Calculated properties

Within vdW-DF3-opt1, the (100) surface plane of TaNi5 (Cmmm, no. 65) (slab thickness = 7.2 Å) is found to have an electron work function of 4.87 eV. Within r2SCAN, Si3Ge2Sn (I-4m2) is found to have a volume per atom of 23.1 Å³ per atom. Palladium substituting for nickel (site 1 of 2) in Zr2Ni2P3 (P-1, no. 2) (1 out of 8) was studied in r2SCAN, where its D(E) averaged from about 0.4 eV below to about 0.4 eV above EF equals 0.420 states/eV per atom. Bi3S4 (R-3m, no. 166) was studied in r2SCAN+D3(BJ), where its D(E) averaged from about 0.4 eV below to about 0.4 eV above EF equals 0.325 states/eV per atom. Within HSE06, nickel substituting for cobalt (site 1 of 2) in MgCo3O6 (C2/m, no. 12) (1 out of 9) is found to have a total spin magnetic moment of the cell of 2 μ_B and a maximum local spin moment of 1.122 μ_B. Within r2SCAN, Hf5Ga3 (P63/mcm) is found to have a D(E) averaged from about 0.4 eV below to about 0.4 eV above EF of 0.643 states/eV per atom. A neutral cesium-site vacancy in Cs2NaMnH6 (P-3m1, no. 164) (30-atom host supercell) was studied in r2SCAN+SOC, where its theoretical largest gap near EF equals 2.267 eV and its theoretical E_LUMO − E_HOMO equals 0.000 eV. A neutral iron-site vacancy (next to 6 Fe and 2 Pt) in Fe7Pt (Im-3m, no. 229) (32-atom cell, Pt-rich growth conditions) was studied in r2SCAN, where its E_f equals 1.86 eV. PbGe4SeSTe3 (Cm) was studied in PBEsol, where its volume per atom equals 25.2 Å³ per atom. The (010) surface plane of CaLaNiCu (Amm2, no. 38) (slab thickness = 3.9 Å) was studied in r2SCAN, where its electron work function equals 2.66 eV. Within PBEsol, LiPVO4F (P-1, no. 2) (remark: doubtful: differences from other cells or methods may come from unequal k-meshes, smearings or other settings) is found to have a maximum local spin moment of 1.644 μ_B. The (11-20) surface plane of MgYbGa4 (P-6m2, no. 187) (slab thickness = 8.7 Å) was studied in HSE12s, where its electron work function equals 3.97 eV. Cobalt substituting for copper in NbCuAl2 (P4/mmm, no. 123) (1 out of 8) was studied in PBEsol, where its substitution energy E_sub equals 0.28 eV. The (10-10) surface plane of K2HF (R-3m, no. 166) (slab thickness = 6.7 Å) was studied in HISS, where its valence band maximum below the vacuum level equals 3.73 eV. Within r2SCAN+rVV10, delta-Al3Ni2 (P-3m1) is found to have a D(E) averaged from about 0.4 eV below to about 0.4 eV above EF of 0.256 states/eV per atom. MgYAuAg (F-43m, no. 216) was studied in SevenNet-0 (machine-learned potential), where its lowest zone-centre optic mode frequency (negative when imaginary) equals 62.56 cm-1.